Computed values

one V atom on free-standing graphene with a trivacancy (where it lands) was studied in r²SCAN+rVV10, where its Bader charge of V equals 1.47 e, its Hirshfeld moment of V equals 1.35 μB, its net spin moment equals 1 μB and its shortest V-C distance equals 1.94 Å.

Within r²SCAN+rVV10, one V atom on free-standing monolayer 1H-WSe2 with one Se vacancy in the upper face (where it lands from below) is found to have a Bader charge of V of 0.98 e, a Hirshfeld moment of V of 3.17 μB, a net spin moment of 3 μB, a shortest V-Se distance of 2.44 Å and a shortest V-W distance of 3.13 Å.

Within r2SCAN, V-for-W substitution in amorphous WN (mean value over the sites sampled) (remark: a learned potential made the glass) is found to have a Bader charge of V of 1.45 e, a Bader volume of V of 9.3 Å³, a magnetic moment of V of 0.2 μB and a distance from V to its nearest atom of 1.96 Å.

Within r2SCAN, a substitutional vanadium atom occupying the germanium site at the (0001) stacking fault of type I3 (T2) in Ge (space group P63/mmc) (defect charge of +1) (remark: the charge may not stay on the guest) is found to have a Bader charge of V (on the site nearest the fault plane) of 1.03 e, a distance from V to its nearest atom (on the site nearest the fault plane) of 2.463 Å, a Bader charge of V (far from the fault) of 1.03 e and a distance from V to its nearest atom (far from the fault) of 2.466 Å.